formula & space group & case & theory & result \\
\hline
Ni1 Sb1 Sn1 (0001) surface & No. 166 & 21.1-Å-thick slab & HSE06 & workfunction 4.66 eV \\
Al4 As1 N2 P1 (11$\bar{2}$0) surface & No. 156 & 8.8-Å-thick slab & HSE06 & CBM depth below vacuum 3.42 eV \\